[rev-vdW-DF2] bare WC(0001), ending in W, ordered monolayer of the carboxylic acid C19H38O2 (R-COOH → RCOO* + ½ H2, R = octadecyl), 3.9 molecules per nm², 2 per cell (remark: this kind of calculation missed its lab check; a carboxylate has bent over, and binds through its carbon too): monolayer thickness (from the uncoated surface's top atom to the molecules', not counting H) = 18.6 Å
[rev-vdW-DF2] bare Nb(110) substrate, ordered monolayer of the thiol C12H26S (R-SH → RS* + ½ H2, R = dodecyl), 3.72 molecules per nm², 2 per cell (remark: this kind of calculation missed its lab check): monolayer thickness (from the uncoated surface's top atom to the molecules', not counting H) = 12.8 Å
[rev-vdW-DF2] bare Re(0001), ordered monolayer of the phosphonic acid C10H6F17O3P (R-PO(OH)2 → RPO3H* + ½ H2, R = 1H,1H,2H,2H-perfluorodecyl), 3.05 molecules per nm², 1 per cell (remark: this kind of calculation missed its lab check): monolayer thickness (from the uncoated surface's top atom to the molecules', not counting H) = 13.6 Å
[rev-vdW-DF2] bare NiAl(110) surface, ordered monolayer of the phosphonic acid C4H11O3P (R-PO(OH)2 → RPO3* + H2, R = butyl), 4.33 molecules per nm², 1 per cell (remark: this kind of calculation missed its lab check): monolayer thickness (from the uncoated surface's top atom to the molecules', not counting H) = 6.7 Å
[rev-vdW-DF2] unpassivated (110) face of rutile-structured SnO2, ordered monolayer of the alcohol C12H26O (R-OH → RO* + H*, R = dodecyl, H* on a surface anion), 2.33 molecules per nm², 1 per cell (remark: this kind of calculation missed its lab check; sensitive to the slab's thickness): monolayer thickness (from the uncoated surface's top atom to the molecules', not counting H) = 6.9 Å
[rev-vdW-DF2] bare Co(0001) substrate, ordered monolayer of the sulfonic acid C6H6O3S (R-SO3H → RSO3* + ½ H2, R = phenyl), 3.17 molecules per nm², 1 per cell (remark: this kind of calculation missed its lab check): monolayer thickness (from the uncoated surface's top atom to the molecules', not counting H) = 5.6 Å
[rev-vdW-DF2] bare Rh(111) substrate, ordered monolayer of the carboxylic acid C12H25NO2 (R-COOH → RCOO* + ½ H2, R = 11-aminoundecyl), 4.6 molecules per nm², 2 per cell (remark: this kind of calculation missed its lab check): monolayer thickness (from the uncoated surface's top atom to the molecules', not counting H) = 14.9 Å
[rev-vdW-DF2] bare w-ZnO(10-10), ordered monolayer of the phosphonic acid C2H7O3P (R-PO(OH)2 → RPO3H* + H*, R = ethyl, H* on a surface anion), 2.98 molecules per nm², 1 per cell (remark: this kind of calculation missed its lab check): monolayer thickness (from the uncoated surface's top atom to the molecules', not counting H) = 4.4 Å
[rev-vdW-DF2] bare Ag(111) substrate, ordered monolayer of the carboxylic acid C13H10O2 (R-COOH → RCOO* + ½ H2, R = biphenyl-4-yl), 3.47 molecules per nm², 1 per cell (remark: this kind of calculation missed its lab check): monolayer thickness (from the uncoated surface's top atom to the molecules', not counting H) = 8.9 Å
[rev-vdW-DF2] bare GaN(10-10) surface, ordered monolayer of the amine C10H6F17N (R-NH2 → RNH2*, R = 1H,1H,2H,2H-perfluorodecyl), 2.43 molecules per nm², 2 per cell (remark: this kind of calculation missed its lab check; protons moved, so the layer isn't quite the equation's product): monolayer thickness (from the uncoated surface's top atom to the molecules', not counting H) = 10.1 Å
[rev-vdW-DF2] unpassivated (110) face of rutile-structured GeO2, ordered monolayer of the carboxylic acid C13H26O2 (R-COOH → RCOO* + H*, R = dodecyl, H* on a surface anion), 4.2 molecules per nm², 3 per cell (remark: this kind of calculation missed its lab check; sensitive to the slab's thickness; protons moved, so the layer isn't quite the equation's product): monolayer thickness (from the uncoated surface's top atom to the molecules', not counting H) = 12.2 Å
[rev-vdW-DF2] theta-TaN(0001) terminated by Ta, ordered monolayer of the carboxylic acid C5H10O2 (R-COOH → RCOO* + ½ H2, R = butyl), 5.38 molecules per nm², 2 per cell (remark: this kind of calculation missed its lab check; a carboxylate has bent over, and binds through its carbon too): monolayer thickness (from the uncoated surface's top atom to the molecules', not counting H) = 6.7 Å